Calculated properties

BiCs3SbBr9 (P3m1) was studied in HSE06 hybrid DFT (remark: doubtful: it includes the strain energy of another functional's geometry), where its ΔH_mix relative to Cs3Sb2Br9 (P-3m1) and Cs3Bi2Br9 (P-3m1) equals -0.914 meV per atom.